First-principles data

| Compound | Space group | Case | Method | Remark | Result |
|---|---|---|---|---|---|
| Mg$_{2}$ZnSi | - | (010) surface slab, thickness ≈ 8 Å, indices referred to the ordered cell, Al substituted for the outermost Mg | r2SCAN meta-GGA | - | work function 4.17 eV |
| Ba3Ti2MoO9 | P-3m1 | - | r2SCAN meta-GGA | - | density of states within about 0.4 eV of the Fermi level 0.287 states/eV per atom |
| tetragonal Ti$_{3}$V$_{2}$CN$_{4}$ | I4mm | neutral N vacancy defect (site 2 of 4), 50-atom supercell | DFT (PBEsol) | - | density of states within about 0.4 eV of the Fermi level 0.497 states/eV per atom |
| tetragonal ordered In$_{0.625}$Ga$_{0.375}$Te | I4/mmm | - | r2SCAN meta-GGA | - | lattice constant a 8.662 Å; lattice constant c 12.15 Å |
| (10-10)-oriented hexagonal Sc$_{3}$FeIn$_{3}$Ge$_{2}$ surface | P-62m | slab thickness = 6.1 Å | PET-OMat-S (machine-learned potential) | - | surface energy 0.95 J/m2 |
| rock-salt InP | Fm-3m | Y substituting for In, 1 in 16 | r2SCAN meta-GGA | - | lattice constant a 5.508 Å; mean distance from the doped site to its 6 nearest neighbours 2.827 Å; change in volume per atom 0.858 % |
| triclinic ordered GaP$_{0.5}$Sb$_{0.5}$ | P1 | neutral Ga vacancy defect (site 5 of 6), 24 atoms per supercell, pure elements as reference | DFT (PBEsol) | doubtful | formation energy 2.33 eV |
| tetragonal platinum(II) sulfide | P4$_{2}$/m | Pt-site Co (site 3 of 3), 12.5% Co doping | WC | - | net spin moment of the cell 0.991 μB; largest spin moment on one atom 0.943 μB |
| tetragonal ZrTaSi | P4/nmm | neutral Ta vacancy defect, 24 atoms per supercell, pure elements as reference | HSE06 hybrid DFT | doubtful: it includes the strain energy of another functional's geometry | formation energy 2.50 eV |
| (001)-oriented monoclinic ScSe$_{2}$ surface | C2/m | slab thickness = 20.9 Å | r2SCAN meta-GGA | - | surface energy 0.38 J/m2 |
| trigonal Sc$_{3}$CoAl$_{3}$Sn$_{2}$ | P31m | neutral Sn on the Sc site, 27 atoms per supercell, pure elements as reference | HSE06 hybrid DFT | doubtful: it includes the strain energy of another functional's geometry | formation energy 2.75 eV |
| (110)-oriented tetragonal Ba$_{2}$SrZn surface | P4mm | slab thickness = 5.7 Å | r2SCAN meta-GGA | - | density of states within about 0.2 eV of the Fermi level 1.264 states/eV per atom |